Calculated properties

We ran hybrid DFT (HSE06) on tetragonal Ca$_3$PuTe$_4$ (space group #123) and found that its calculated bandgap is 0.00 eV. We ran r²SCAN with spin–orbit coupling on In3I2Cl (space group I4/mmm) and found that its r2SCAN band gap with spin-orbit coupling is 1.00 eV. We ran DFT (r2SCAN) on Rh6SiB3 (space group P21/m) and found that its calculated bandgap is 0.00 eV. When triclinic C$_{16}$H$_{10}$N$_2$O$_3$ (space group #2) is calculated with r²SCAN+rVV10, the E$_f$ is -0.14 eV/atom.